Relaxed structures from a DFT study of S on Sb's site at the Sb core of the 30° Shockley partial in GaSb (F-43m)

They can include metastable forms and reference structures, such as a clean host or a free molecule. Learned potentials proposed many of the starting structures, and made any amorphous part.

The defect in the dipole's cell (Ga288SSb287, net moment 0.7 μB), relaxed in r2SCAN:
576
Lattice="23.1983 -21.2788 1.0439 21.9976 21.2788 -0.9209 0 0 17.3492" pbc="T T T"
Sb 13.519 10.18 -0.39
Ga 31.103 11.096 -0.311
Sb 18.598 6.624 -0.194
Sb 26.138 6.633 -0.163
Ga 21.11 7.503 -0.159
Ga 28.634 7.521 -0.222
Sb 21.083 10.16 -0.174
Sb 28.611 10.181 -0.226
Ga 23.59 11.041 -0.169
Ga 16.044 11.055 -0.247
Sb 16.072 13.719 -0.22
Ga 26.088 14.582 -0.162
Sb 23.714 3.088 -0.074
Ga 18.662 3.966 -0.117
Ga 26.208 3.978 -0.105
Sb 23.59 13.698 -0.132
Ga 18.595 14.598 -0.143
Sb 26.119 17.236 -0.081
Sb 18.664 17.256 -0.054
Ga 21.186 18.154 -0.025
Ga 16.454 0.418 0.066
Ga 23.834 0.434 0.053
Sb 13.986 -0.51 0.158
Ga 13.958 -3.184 0.313
Ga 29.066 -3.097 0.261
Sb 34.23 -3.876 0.43
Ga 11.592 -6.651 0.507
Ga 34.212 -6.562 0.532
S 11.609 -4.175 0.511
Sb 9.089 -7.53 0.641
Ga 6.602 -3.139 0.777
Ga 36.776 -3.035 0.931
Sb 6.651 -0.469 0.935
Ga 4.214 0.478 1.046
Sb 44.597 -0.459 1.179
Ga 42.12 0.447 1.244
Sb 4.566 3.116 1.292
Sb 36.936 -0.388 1.405
Ga 7.127 3.967 1.358
Sb 7.184 6.633 1.469
Ga 37.313 4.062 1.62
Sb 37.351 6.703 1.657
Ga 9.717 7.498 1.685
Sb 12.365 3.039 1.836
Sb 34.83 3.222 1.823
Ga 32.36 7.566 1.797
Sb 32.339 10.209 1.829
Ga 12.257 11.098 1.751
Sb 14.811 6.631 1.864
Sb 29.887 6.639 1.935
Sb 17.312 10.174 1.935
Sb 10.4 -0.697 1.989
Ga 14.869 3.971 1.964
Ga 29.948 3.981 2.002
Sb 22.373 6.622 2.018
Ga 17.329 7.514 1.96
Ga 24.875 7.502 2.007
Sb 24.843 10.155 1.995
Ga 27.341 11.033 1.952
Ga 19.827 11.052 1.992
Sb 19.841 13.711 2.029
Sb 27.326 13.683 1.987
Ga 22.35 14.595 2.049
Sb 32.52 -0.435 2.126
Sb 19.942 3.088 2.074
Sb 27.465 3.089 2.066
Ga 22.445 3.969 2.082
Sb 22.406 17.252 2.138
Ga 24.911 18.151 2.117
Sb 25.133 -0.455 2.211
Ga 20.099 0.441 2.245
Ga 27.625 0.435 2.165
Ga 22.763 -17.267 2.34
Sb 17.607 -0.45 2.298
Ga 12.755 0.443 2.288
Sb 20.261 -18.167 2.377
Sb 22.832 -14.612 2.424
Ga 25.343 -13.728 2.433
Ga 22.833 -6.642 2.437
Sb 22.766 -3.988 2.369
Ga 17.715 -3.099 2.372
Ga 25.271 -3.107 2.372
Ga 17.847 -13.708 2.492
Sb 17.854 -11.059 2.521
Sb 25.369 -11.07 2.466
Ga 20.353 -10.178 2.47
Ga 27.886 -10.191 2.512
Sb 20.331 -7.525 2.456
Sb 27.879 -7.531 2.488
Ga 15.325 -6.677 2.545
Sb 15.217 -4.03 2.486
Sb 30.353 -3.979 2.473
Ga 10.39 -3.289 2.548
Ga 32.864 -3.053 2.528
Ga 12.828 -10.177 2.633
Ga 30.394 -6.639 2.57
Sb 32.943 -11.099 2.677
Sb 12.818 -7.51 2.676
Sb 35.479 -7.5 2.736
Ga 34.81 0.708 2.657
Ga 7.816 -6.726 2.836
Sb 7.879 -4.09 2.857
Ga 38.012 -6.652 2.982
Ga 8.107 0.421 3
Sb 38.069 -3.99 3.072
Ga 40.617 -3.124 3.17
Sb 3.05 -0.462 3.218
Ga 0.575 0.456 3.283
Sb 40.889 -0.469 3.399
Ga 38.422 0.398 3.502
Sb 8.441 3.046 3.511
Sb 38.536 3.091 3.73
Ga 36.101 7.586 3.835
Ga 11 3.881 3.931
Sb 10.995 6.572 3.886
Sb 13.519 10.18 3.948
Ga 33.625 4.174 3.983
Sb 33.588 6.783 3.978
Ga 13.514 7.5 4.006
Ga 31.089 11.049 4.026
Sb 18.6 6.63 4.146
Ga 28.633 7.513 4.112
Sb 28.595 10.164 4.111
Ga 16.041 11.062 4.092
Sb 16.062 13.729 4.123
Sb 16.155 3.092 4.176
Sb 31.209 3.094 4.154
Ga 18.67 3.974 4.225
Ga 26.204 3.967 4.23
Sb 26.14 6.622 4.171
Ga 21.111 7.509 4.179
Sb 21.089 10.166 4.162
Ga 23.596 11.048 4.168
Sb 23.605 13.707 4.203
Ga 18.586 14.599 4.202
Ga 26.108 14.593 4.175
Sb 26.183 17.251 4.239
Ga 31.277 0.41 4.305
Sb 23.713 3.084 4.26
Sb 18.644 17.258 4.3
Ga 21.163 18.153 4.321
Sb 21.392 -0.452 4.399
Sb 28.807 -0.455 4.388
Ga 23.88 0.434 4.373
Ga 16.298 0.451 4.441
Sb 23.996 -18.162 4.502
Ga 26.518 -17.265 4.514
Sb 18.987 -3.992 4.546
Ga 21.489 -3.104 4.519
Ga 19.019 -17.271 4.565
Sb 19.081 -14.614 4.641
Sb 26.594 -14.609 4.605
Ga 21.581 -13.725 4.602
Sb 21.599 -11.068 4.635
Ga 24.106 -10.185 4.631
Sb 24.089 -7.529 4.615
Ga 26.6 -6.653 4.641
Ga 19.076 -6.643 4.624
Sb 26.542 -3.997 4.563
Ga 29.049 -3.1 4.604
Sb 13.801 -0.478 4.565
Ga 29.121 -13.734 4.67
Sb 29.158 -11.067 4.693
Ga 16.602 -10.185 4.7
Sb 16.586 -7.537 4.7
Ga 14.016 -3.121 4.67
Sb 14.103 -11.05 4.777
Ga 31.683 -10.179 4.819
Sb 31.699 -7.502 4.763
Sb 11.542 -4.005 4.838
Sb 34.25 -3.878 4.765
Ga 11.544 -6.667 4.865
Ga 34.221 -6.564 4.866
Sb 9.069 -7.582 4.983
Ga 6.703 -3.145 5.097
Ga 36.819 -3.078 5.248
Sb 6.917 -0.482 5.219
Ga 34.899 0.703 5.171
Ga 4.413 0.452 5.334
Sb 44.51 -0.458 5.552
Ga 42.031 0.45 5.633
Sb 4.593 3.108 5.618
Sb 37.184 -0.457 5.689
Ga 7.137 3.969 5.674
Sb 7.194 6.636 5.791
Ga 37.338 4.073 5.911
Sb 37.355 6.714 5.982
Ga 9.724 7.5 6.016
Sb 34.873 3.202 6.072
Ga 12.257 11.101 6.088
Sb 12.328 3.029 6.192
Sb 14.801 6.623 6.208
Ga 32.35 7.572 6.183
Sb 32.338 10.208 6.188
Ga 14.849 3.958 6.309
Ga 29.937 3.981 6.302
Sb 29.878 6.637 6.275
Ga 17.322 7.51 6.298
Ga 24.877 7.5 6.339
Sb 17.312 10.171 6.269
Sb 24.84 10.153 6.332
Ga 19.828 11.049 6.328
Ga 27.337 11.028 6.293
Sb 27.324 13.677 6.33
Sb 32.746 -0.377 6.406
Sb 19.952 3.093 6.41
Sb 27.455 3.086 6.406
Ga 22.451 3.971 6.419
Sb 22.377 6.624 6.353
Sb 19.848 13.707 6.362
Ga 22.358 14.596 6.38
Ga 24.937 18.157 6.432
Ga 20.128 0.445 6.543
Ga 27.574 0.432 6.548
Sb 22.428 17.253 6.459
Sb 17.648 -0.453 6.568
Sb 25.095 -0.46 6.577
Sb 20.243 -18.164 6.721
Ga 22.751 -17.265 6.683
Sb 22.753 -3.991 6.704
Ga 17.758 -3.104 6.723
Ga 25.258 -3.111 6.709
Sb 22.825 -14.609 6.764
Ga 17.853 -13.705 6.824
Ga 25.336 -13.719 6.773
Sb 25.369 -11.062 6.803
Ga 20.35 -10.175 6.808
Sb 20.325 -7.522 6.798
Sb 27.888 -7.52 6.823
Ga 22.827 -6.643 6.778
Sb 15.281 -4.015 6.816
Sb 30.375 -3.957 6.803
Ga 32.891 -3.013 6.849
Ga 12.574 0.433 6.782
Sb 17.852 -11.057 6.86
Ga 27.888 -10.182 6.851
Ga 15.322 -6.666 6.869
Ga 30.407 -6.622 6.902
Sb 32.945 -11.099 7.013
Ga 12.845 -10.224 6.966
Sb 12.841 -7.584 6.971
Sb 35.474 -7.498 7.078
Ga 10.299 -3.252 7.133
Ga 7.815 -6.732 7.176
Ga 38.004 -6.647 7.333
Sb 7.821 -4.094 7.264
Sb 38.051 -3.983 7.441
Ga 40.594 -3.111 7.524
Sb 3.108 -0.452 7.479
Ga 7.94 0.483 7.505
Ga 0.631 0.456 7.56
Sb 10.293 -0.664 7.76
Sb 40.765 -0.445 7.796
Ga 38.278 0.495 7.941
Sb 8.392 3.092 7.871
Sb 38.503 3.158 8.083
Sb 10.986 6.584 8.229
Ga 36.106 7.566 8.181
Ga 10.975 3.898 8.278
Ga 33.639 4.007 8.295
Sb 33.623 6.665 8.304
Ga 13.509 7.507 8.345
Sb 13.52 10.184 8.284
Sb 28.591 10.152 8.449
Ga 16.046 11.058 8.428
Ga 31.072 11.06 8.363
Sb 16.175 3.091 8.508
Sb 31.174 3.119 8.481
Sb 18.607 6.639 8.481
Sb 26.128 6.621 8.512
Ga 21.117 7.513 8.515
Ga 28.622 7.5 8.452
Sb 21.088 10.168 8.501
Ga 23.593 11.046 8.506
Sb 16.075 13.722 8.455
Sb 23.595 13.703 8.543
Ga 18.597 14.6 8.532
Ga 26.094 14.587 8.512
Ga 31.404 0.476 8.55
Sb 23.71 3.083 8.601
Ga 18.676 3.986 8.557
Ga 26.202 3.968 8.57
Sb 26.13 17.242 8.593
Sb 18.674 17.258 8.622
Sb 28.911 -0.448 8.686
Ga 23.831 0.43 8.728
Ga 16.465 0.455 8.741
Ga 21.201 18.154 8.653
Sb 24.007 -18.162 8.828
Ga 26.527 -17.265 8.838
Sb 14.023 -0.479 8.838
Sb 21.341 -0.452 8.75
Ga 19.014 -17.266 8.912
Sb 26.599 -14.609 8.932
Ga 21.577 -13.722 8.942
Sb 19.004 -3.989 8.903
Sb 26.546 -3.989 8.897
Ga 21.497 -3.103 8.868
Ga 29.06 -3.098 8.934
Sb 19.074 -14.608 8.983
Ga 29.127 -13.74 8.999
Sb 21.599 -11.065 8.973
Sb 29.159 -11.072 9.027
Ga 16.593 -10.188 9.04
Ga 24.107 -10.182 8.97
Sb 16.569 -7.537 9.035
Sb 24.095 -7.525 8.951
Ga 19.063 -6.643 8.967
Ga 26.607 -6.646 8.977
Ga 14.038 -3.137 8.988
Sb 14.094 -11.065 9.134
Sb 31.694 -7.501 9.101
Sb 34.23 -3.875 9.104
Ga 31.682 -10.18 9.154
Ga 11.604 -6.819 9.181
Ga 34.212 -6.561 9.207
Sb 11.63 -4.206 9.191
Sb 9.079 -7.587 9.317
Ga 6.614 -3.125 9.453
Ga 36.776 -3.034 9.605
Sb 6.651 -0.452 9.611
Ga 4.213 0.481 9.72
Sb 44.599 -0.458 9.854
Ga 42.122 0.447 9.919
Sb 4.561 3.12 9.966
Ga 7.114 3.989 10.032
Sb 36.937 -0.386 10.079
Sb 7.18 6.649 10.143
Ga 37.311 4.069 10.3
Sb 37.346 6.711 10.342
Ga 9.716 7.504 10.36
Ga 12.258 11.101 10.426
Sb 12.365 3.049 10.509
Sb 34.829 3.224 10.499
Sb 14.813 6.638 10.539
Ga 32.358 7.56 10.472
Sb 32.34 10.199 10.501
Ga 14.868 3.98 10.635
Sb 29.885 6.632 10.61
Ga 17.331 7.52 10.635
Sb 17.315 10.179 10.611
Ga 27.338 11.033 10.625
Sb 10.37 -0.67 10.691
Sb 19.946 3.092 10.749
Sb 27.463 3.085 10.741
Ga 29.947 3.976 10.678
Sb 22.374 6.624 10.693
Ga 24.875 7.502 10.682
Sb 24.842 10.155 10.67
Ga 19.83 11.056 10.668
Sb 19.844 13.714 10.704
Sb 27.331 13.683 10.66
Ga 22.354 14.598 10.723
Sb 32.52 -0.434 10.801
Ga 27.623 0.432 10.84
Ga 22.447 3.971 10.757
Sb 22.425 17.254 10.819
Ga 24.937 18.151 10.803
Sb 25.131 -0.457 10.886
Ga 12.737 0.448 10.948
Ga 20.101 0.445 10.921
Ga 22.763 -17.267 11.014
Sb 22.761 -3.989 11.049
Ga 25.267 -3.109 11.049
Sb 17.614 -0.448 10.968
Sb 20.26 -18.166 11.051
Sb 22.831 -14.611 11.097
Ga 25.343 -13.728 11.108
Sb 25.368 -11.07 11.14
Ga 20.349 -10.176 11.146
Sb 20.328 -7.523 11.131
Ga 22.831 -6.642 11.113
Sb 30.351 -3.979 11.146
Ga 17.756 -3.1 11.072
Ga 17.845 -13.707 11.169
Sb 17.85 -11.058 11.198
Ga 27.886 -10.192 11.187
Sb 27.878 -7.532 11.162
Ga 15.316 -6.664 11.213
Ga 30.394 -6.639 11.244
Sb 15.278 -4.013 11.158
Ga 32.862 -3.052 11.202
Ga 12.845 -10.222 11.337
Ga 10.335 -3.254 11.318
Ga 34.81 0.709 11.333
Sb 32.943 -11.095 11.351
Sb 12.836 -7.58 11.365
Sb 35.48 -7.498 11.411
Ga 7.823 -6.721 11.5
Sb 7.849 -4.079 11.564
Ga 38.013 -6.65 11.656
Sb 38.071 -3.989 11.745
Ga 8.111 0.46 11.667
Ga 40.62 -3.124 11.843
Sb 3.054 -0.459 11.895
Ga 0.578 0.454 11.959
Sb 40.89 -0.468 12.073
Ga 38.423 0.398 12.176
Sb 8.426 3.073 12.186
Sb 38.537 3.091 12.405
Ga 36.101 7.587 12.534
Ga 10.99 3.887 12.599
Sb 10.994 6.577 12.56
Sb 13.52 10.182 12.623
Ga 33.625 4.174 12.661
Sb 33.587 6.783 12.656
Ga 13.514 7.503 12.681
Ga 31.089 11.048 12.693
Sb 16.153 3.092 12.847
Sb 31.209 3.094 12.831
Sb 18.6 6.631 12.821
Sb 26.14 6.622 12.847
Ga 28.633 7.513 12.785
Sb 21.09 10.167 12.838
Sb 28.596 10.164 12.783
Ga 23.597 11.049 12.844
Ga 16.041 11.063 12.767
Sb 16.063 13.73 12.797
Ga 26.109 14.595 12.845
Sb 23.713 3.084 12.935
Ga 18.669 3.974 12.898
Ga 26.204 3.967 12.906
Ga 21.111 7.509 12.854
Sb 23.606 13.708 12.878
Ga 18.586 14.599 12.876
Sb 26.199 17.252 12.943
Ga 23.881 0.434 13.049
Ga 31.277 0.41 12.981
Sb 18.646 17.257 12.973
Ga 21.165 18.153 12.994
Sb 21.393 -0.453 13.074
Sb 28.807 -0.455 13.064
Ga 16.298 0.45 13.104
Sb 23.996 -18.162 13.176
Ga 19.02 -17.271 13.24
Ga 26.517 -17.264 13.189
Sb 18.997 -3.992 13.25
Sb 26.542 -3.998 13.239
Ga 21.497 -3.104 13.211
Sb 13.801 -0.482 13.219
Sb 19.082 -14.614 13.316
Sb 26.594 -14.608 13.28
Ga 21.582 -13.726 13.276
Ga 29.12 -13.732 13.349
Sb 21.599 -11.068 13.309
Ga 24.107 -10.186 13.306
Sb 24.089 -7.53 13.29
Ga 26.601 -6.654 13.316
Ga 19.078 -6.643 13.304
Ga 14.016 -3.126 13.315
Ga 29.05 -3.101 13.279
Sb 29.158 -11.066 13.37
Ga 16.602 -10.183 13.379
Sb 16.585 -7.536 13.365
Sb 31.7 -7.501 13.437
Sb 34.25 -3.878 13.438
Sb 14.104 -11.049 13.493
Ga 31.684 -10.178 13.494
Ga 11.545 -6.662 13.513
Ga 34.221 -6.563 13.541
Sb 9.072 -7.584 13.649
Sb 11.542 -4.001 13.579
Ga 6.724 -3.144 13.798
Ga 34.899 0.702 13.846
Ga 36.819 -3.079 13.92
Sb 6.92 -0.481 13.881
Ga 4.415 0.451 14.013
Sb 44.512 -0.458 14.227
Ga 42.033 0.449 14.307
Sb 4.593 3.107 14.294
Sb 37.184 -0.459 14.362
Ga 7.136 3.969 14.358
Sb 7.193 6.635 14.473
Ga 37.341 4.066 14.59
Sb 34.874 3.201 14.748
Sb 37.361 6.706 14.666
Ga 9.724 7.499 14.692
Ga 12.257 11.1 14.763
Sb 12.321 3.026 14.859
Sb 14.798 6.617 14.882
Ga 32.353 7.577 14.859
Sb 17.31 10.168 14.944
Sb 32.337 10.218 14.861
Ga 14.844 3.95 14.98
Ga 29.939 3.986 14.978
Sb 22.376 6.622 15.028
Sb 29.881 6.644 14.95
Ga 17.319 7.506 14.973
Ga 24.877 7.5 15.015
Sb 24.842 10.152 15.008
Ga 19.826 11.046 15.003
Ga 27.34 11.026 14.966
Sb 19.847 13.705 15.037
Sb 27.316 13.675 15.004
Sb 32.747 -0.378 15.081
Sb 19.948 3.089 15.084
Sb 27.457 3.089 15.081
Ga 22.449 3.969 15.095
Ga 22.356 14.594 15.054
Sb 22.419 17.251 15.137
Ga 24.926 18.156 15.111
Sb 17.642 -0.456 15.236
Ga 20.127 0.442 15.218
Ga 27.576 0.434 15.224
Sb 25.098 -0.459 15.252
Sb 20.245 -18.165 15.395
Ga 22.753 -17.266 15.358
Sb 22.826 -14.61 15.438
Ga 25.337 -13.72 15.448
Sb 22.763 -3.991 15.388
Ga 17.736 -3.101 15.417
Ga 25.267 -3.11 15.388
Ga 12.582 0.43 15.431
Ga 17.855 -13.706 15.5
Sb 17.856 -11.057 15.535
Sb 25.37 -11.062 15.478
Ga 20.354 -10.177 15.485
Ga 27.889 -10.183 15.528
Sb 20.328 -7.525 15.474
Sb 27.889 -7.521 15.499
Ga 15.331 -6.672 15.538
Ga 22.83 -6.644 15.455
Sb 15.239 -4.027 15.485
Sb 30.377 -3.957 15.478
Ga 32.893 -3.014 15.523
Ga 30.408 -6.623 15.578
Sb 32.945 -11.1 15.688
Ga 12.83 -10.177 15.671
Sb 12.825 -7.511 15.66
Sb 35.474 -7.499 15.753
Ga 7.807 -6.745 15.837
Ga 10.375 -3.305 15.924
Ga 38.004 -6.647 16.008
Sb 7.864 -4.111 15.976
Sb 38.049 -3.984 16.114
Ga 40.592 -3.113 16.195
Sb 3.108 -0.454 16.155
Ga 7.942 0.445 16.171
Ga 0.63 0.456 16.237
Sb 10.321 -0.695 16.443
Sb 40.766 -0.449 16.469
Sb 8.402 3.062 16.542
Ga 38.279 0.488 16.615
Sb 38.508 3.148 16.757
Sb 10.985 6.577 16.903
Ga 36.105 7.57 16.855
Ga 10.977 3.89 16.952
Ga 33.64 4.008 16.97
Sb 33.624 6.667 16.979
Ga 13.508 7.502 17.019
Ga 31.406 0.478 17.225
Sb 16.154 3.062 17.182
Sb 31.175 3.121 17.155
Sb 21.343 -0.45 17.425
Sb 28.914 -0.447 17.361
Sb 24.008 -18.162 17.505
Ga 26.528 -17.267 17.514
Ga 21.497 -3.1 17.543
Ga 19.016 -17.267 17.586
Sb 26.6 -14.611 17.608
Ga 21.58 -13.724 17.617
Sb 21.603 -11.067 17.648
Ga 24.11 -10.183 17.645
Sb 24.098 -7.527 17.627
Ga 19.067 -6.645 17.641
Sb 18.999 -3.991 17.579
Sb 26.554 -3.988 17.574
Sb 19.078 -14.61 17.657
Ga 29.128 -13.743 17.68
Sb 29.16 -11.075 17.705
Ga 16.597 -10.188 17.714
Sb 16.571 -7.536 17.709
Ga 26.61 -6.645 17.652
Sb 14.095 -11.054 17.81
Ga 31.682 -10.181 17.83
Sb 31.694 -7.503 17.777
